We ran DFT-HSE06 on interstitial Ar in Ta3N5 (Cmcm) and found that its minimum Ar–N interatomic distance in charge state 0 is 2.63 Å.